First-principles data

Ca2LaPaS6 (space group #146) was studied in r2SCAN+rVV10 shifted to the HSE06 gap, where its refractive index at long wavelengths equals 2.30, its electronic permittivity equals 5.29, its refractive index at 589 nm equals 2.43, its birefringence at long wavelengths equals 0.003, its birefringence at 589 nm equals 0.001 and its Abbe number equals 13. Y4Bi2S9 (space group #165) was studied in r2SCAN+rVV10 shifted to the HSE06 gap, where its refractive index at long wavelengths equals 2.69, its electronic permittivity equals 7.22, its refractive index at 589 nm equals 2.94, its birefringence at long wavelengths equals 0.052, its birefringence at 589 nm equals 0.050 and its Abbe number equals 7.9. Within r2SCAN+rVV10 shifted to the HSE06 gap, RbC6HO4Cl2·2H2O (space group P21/c) is found to have a refractive index at long wavelengths of 1.89, an electronic permittivity of 3.57, a refractive index at 589 nm of 2.37, a birefringence at long wavelengths of 0.266, a birefringence at 589 nm of 0.920 and an onset of direct absorption at 1 per μm of 2.02 eV. Within r2SCAN shifted to the HSE06 gap, Mg4ReN5 (space group #79) is found to have a refractive index at long wavelengths of 2.90, an electronic permittivity of 8.43, a refractive index at 589 nm of 3.45, a birefringence at long wavelengths of 0.455, a birefringence at 589 nm of 0.908 and an onset of direct absorption at 1 per μm of 2.34 eV. Within r2SCAN+rVV10 shifted to the HSE06 gap, SrAc2S4 (space group #122) is found to have a refractive index at long wavelengths of 2.41, an electronic permittivity of 5.81, a refractive index at 589 nm of 2.53, a birefringence at long wavelengths of 0.010, a birefringence at 589 nm of 0.012 and a Abbe number of 16. samarium molybdate (Sm2Mo3O12) (space group #15) was studied in r2SCAN shifted to the HSE06 gap, where its refractive index at long wavelengths equals 2.09, its electronic permittivity equals 4.37, its refractive index at 589 nm equals 2.15, its birefringence at long wavelengths equals 0.085, its birefringence at 589 nm equals 0.095 and its Abbe number equals 27. LaNdCl6 (space group #174) was studied in r2SCAN+rVV10 shifted to the HSE06 gap, where its refractive index at long wavelengths equals 1.89, its electronic permittivity equals 3.59, its refractive index at 589 nm equals 1.93, its birefringence at long wavelengths equals 0.037, its birefringence at 589 nm equals 0.039 and its Abbe number equals 38. Y3MoO7 (space group #20) was studied in r2SCAN+U shifted to the HSE06 gap, where its refractive index at long wavelengths equals 2.18, its electronic permittivity equals 4.75, its refractive index at 589 nm equals 2.17, its birefringence at long wavelengths equals 0.094, its birefringence at 589 nm equals 0.196 and its onset of direct absorption at 1 per μm equals 1.93 eV. Within r2SCAN+rVV10 shifted to the HSE06 gap, KSrPuCl6 (space group #163) is found to have a refractive index at long wavelengths of 1.59, an electronic permittivity of 2.54, a refractive index at 589 nm of 1.61, a birefringence at long wavelengths of 0.031, a birefringence at 589 nm of 0.033 and a Abbe number of 55. Within r2SCAN shifted to the HSE06 gap, La2AgCuO2Te2 (space group #115) is found to have a refractive index at long wavelengths of 2.70, an electronic permittivity of 7.26, a refractive index at 589 nm of 2.93, a birefringence at long wavelengths of 0.004, a birefringence at 589 nm of 0.010 and an onset of direct absorption at 1 per μm of 2.70 eV. Within r2SCAN+U shifted to the HSE06 gap, Sr4Ca3MnO8 (space group #166) is found to have a refractive index at long wavelengths of 1.86, an electronic permittivity of 3.47, a refractive index at 589 nm of 1.90, a birefringence at long wavelengths of 0.002, a birefringence at 589 nm of 0.002 and a Abbe number of 36. Within r2SCAN+rVV10 shifted to the HSE06 gap, Na2AgAcCl6 (space group R3) is found to have a refractive index at long wavelengths of 1.71, an electronic permittivity of 2.93, a refractive index at 589 nm of 1.74, a birefringence at long wavelengths of 0.014, a birefringence at 589 nm of 0.015 and a Abbe number of 42. CoFeCl4 (space group P-42c) was studied in r2SCAN+U+rVV10 shifted to the HSE06 gap, where its refractive index at long wavelengths equals 1.78, its electronic permittivity equals 3.18, its refractive index at 589 nm equals 1.82, its birefringence at long wavelengths equals 0.012, its birefringence at 589 nm equals 0.015 and its Abbe number equals 29. AcCmV2O8 (space group #119) was studied in r2SCAN shifted to the HSE06 gap, where its refractive index at long wavelengths equals 2.00, its electronic permittivity equals 4.01, its refractive index at 589 nm equals 2.05, its birefringence at long wavelengths equals 0.148, its birefringence at 589 nm equals 0.160 and its Abbe number equals 30. AcSAt (space group #166) was studied in r2SCAN shifted to the HSE06 gap with spin–orbit coupling, where its refractive index at long wavelengths equals 2.23, its electronic permittivity equals 4.98, its refractive index at 589 nm equals 2.35, its birefringence at long wavelengths equals 0.029, its birefringence at 589 nm equals 0.037 and its Abbe number equals 14. Within r2SCAN+rVV10 shifted to the HSE06 gap, K6O2S (space group #12) is found to have a refractive index at long wavelengths of 1.71, an electronic permittivity of 2.93, a refractive index at 589 nm of 1.93, a birefringence at long wavelengths of 0.018, a birefringence at 589 nm of 0.069 and an onset of direct absorption at 1 per μm of 1.98 eV. Ba3Sr(C2O4)4 (space group #1) was studied in r2SCAN shifted to the HSE06 gap, where its refractive index at long wavelengths equals 1.62, its electronic permittivity equals 2.64, its refractive index at 589 nm equals 1.64, its birefringence at long wavelengths equals 0.252, its birefringence at 589 nm equals 0.269 and its Abbe number equals 51. Within r2SCAN shifted to the HSE06 gap, KIr(HF2)F4 (space group #1) is found to have a refractive index at long wavelengths of 1.54, an electronic permittivity of 2.38, a refractive index at 589 nm of 1.57, a birefringence at long wavelengths of 0.112, a birefringence at 589 nm of 0.121 and an onset of direct absorption at 1 per μm of 2.50 eV. Within r2SCAN+rVV10 shifted to the HSE06 gap, Na3Ac2UTe6 (space group #12) is found to have a refractive index at long wavelengths of 2.49, an electronic permittivity of 6.19, a refractive index at 589 nm of 2.64, a birefringence at long wavelengths of 0.181, a birefringence at 589 nm of 0.238 and an onset of direct absorption at 1 per μm of 1.59 eV. Li3DySe3 (space group #148) was studied in r2SCAN shifted to the HSE06 gap, where its refractive index at long wavelengths equals 2.24, its electronic permittivity equals 5.01, its refractive index at 589 nm equals 2.36, its birefringence at long wavelengths equals 0.018, its birefringence at 589 nm equals 0.025 and its Abbe number equals 14. BaAgP (space group Cmcm) was studied in r2SCAN+rVV10 shifted to the HSE06 gap, where its refractive index at long wavelengths equals 3.29, its electronic permittivity equals 10.9, its refractive index at 589 nm equals 3.70, its birefringence at long wavelengths equals 0.381, its birefringence at 589 nm equals 0.402 and its onset of direct absorption at 1 per μm equals 0.67 eV. CdIn2I2Br2 (space group #12) was studied in r2SCAN+rVV10 shifted to the HSE06 gap, where its refractive index at long wavelengths equals 2.40, its electronic permittivity equals 5.78, its refractive index at 589 nm equals 2.64, its birefringence at long wavelengths equals 0.098, its birefringence at 589 nm equals 0.164 and its onset of direct absorption at 1 per μm equals 2.51 eV. Within r2SCAN shifted to the HSE06 gap, YbBi2O4Br (space group #123) is found to have a refractive index at long wavelengths of 2.19, an electronic permittivity of 4.77, a refractive index at 589 nm of 2.25, a birefringence at long wavelengths of 0.081, a birefringence at 589 nm of 0.088 and an onset of direct absorption at 1 per μm of 3.43 eV. Within r2SCAN+rVV10 shifted to the HSE06 gap, KPdAsS4 (space group #140) is found to have a refractive index at long wavelengths of 2.23, an electronic permittivity of 4.96, a refractive index at 589 nm of 2.36, a birefringence at long wavelengths of 0.464, a birefringence at 589 nm of 0.574 and an onset of direct absorption at 1 per μm of 3.14 eV.